{"formula": "Pt4Si3As", "sg": "P21", "xc": "DFT (PBEsol)", "rigidity modulus [GPa]": 48, "modulus of elasticity [GPa]": 131}
{"formula": "CsSn2CN3H6Br6", "sg": "R3", "xc": "r2SCAN+rVV10", "heat of formation [eV per atom]": -0.72}
{"formula": "LiSbSeS", "sg": "Pnma", "xc": "r2SCAN+rVV10", "modulus of elasticity [GPa]": 29}
{"formula": "YZrCu2(111)", "sg": "Amm2", "xc": "DFT (PBEsol)", "specific surface energy [J/m²]": 1.33}
{"formula": "K3Ba2La3Pt4Zn4C12", "sg": "P-3m1", "xc": "r2SCAN+rVV10", "density ρ [g/cm³]": 5.79, "formation energy ΔEcp relative to the most competing phases [meV/atom]": 24, "cohesion energy [eV per atom]": 5.56, "electronic density of states at the Fermi level N(EF) [per eV per atom]": 0.40}
{"formula": "Lu2InSi2(110)", "sg": "Pbam", "xc": "DFT (r2SCAN)", "workfunction [eV]": 3.70}
{"formula": "Hf3WC4(100)", "sg": "Cmmm", "xc": "DFT (r2SCAN)", "specific surface energy [J/m²]": 1.77}
{"formula": "ullmannite-type BiIrS", "xc": "DFT (r2SCAN)", "magnetic moment [μ_B/atom]": 0.00}
{"formula": "Pd2Cu2Zn", "sg": "R3m", "xc": "HSE06+D3", "calculated VBM–CBM gap [eV]": 0.00}
{"formula": "CaIn2As2", "sg": "P63/mmc", "xc": "r2SCAN+rVV10", "heat of formation [eV per atom]": -0.77}
{"formula": "NiTi11O24", "sg": "Pmma", "xc": "hybrid DFT (HSE06)", "calculated VBM–CBM gap [eV]": 1.87}
{"formula": "Ca4(CN2)N2(11-2)", "sg": "P2/m", "xc": "RPBE", "RPBE adsorption energy of H [eV]": -0.45}
{"formula": "CsCuZn12Al2", "sg": "P-62m", "xc": "r2SCAN+rVV10", "density ρ [g/cm³]": 6.09, "formation energy ΔEcp relative to the most competing phases [meV/atom]": 49, "cohesion energy [eV per atom]": 2.06, "electronic density of states at the Fermi level N(EF) [per eV per atom]": 0.21}
{"formula": "Zr8N7", "sg": "C2/m", "xc": "DFT (r2SCAN)", "magnetic moment [μ_B/atom]": 0.00}
{"formula": "Ba4Sn2RuO10", "sg": "I4/mmm", "xc": "DFT (r2SCAN)", "volume per atom [Å^3/atom]": 14.7}
{"formula": "RePt2(10-10)", "sg": "P63/mmc", "xc": "DFT (r2SCAN)", "workfunction [eV]": 5.23}